Simulation summary

At the DFT-r2SCAN level, Ca2Ir5Si4 (calcium iridium silicide) (Fmmm) shows an elastic constant (C33) of 247 GPa.